Computed values

AlB5N6 in C2, In substituting for B (site 2 of 3), 1 in 20 by SOGGA (remark: doubtful: it includes the strain energy of another functional's geometry) -> substitution energy 5.88 eV